DFT results

## tetragonal Fe$_6$PtGe (space group P4/mmm)
v2-sregTM results
DOS within ~0.2 eV of E$_F$: 0.758 states/eV per atom
spin polarization near the Fermi level: -15.49 %
highest spin magnetic moment among all atomic sites: 2.429 Bohr magnetons

## Ag3SO4F (space group P-43m)
B3LYP results
calculated E$_{gap}$: 2.89 eV